Calculated properties

the reaction Rh(C2H4)2(acac)* → Rh(C2H4)(acac)* + C2H4* on Rh(100), acac: acetylacetonate by optB88-vdW//rev-vdW-DF2 (remark: the same calculation in rev-vdW-DF2 missed its lab check; DFT didn't follow the whole path) => Ea from the adsorbed reactant 0.10 eV, apparent activation barrier, referenced to the gas-phase reactant -2.87 eV
rutile (TiO₂), Pt(Ti), charge -1, spin 1/2, about D2h symmetry, nucleus: Pt with 6 O at 2.02 to 2.08 Å, part of the defect and with the most spin by HSE (remark: transition-metal guests' couplings missed their lab check; much of the isotropic part may be the PAW potential's error; the orbital term is left out, and may be large) => ¹⁹⁵Pt isotropic hyperfine constant -403 MHz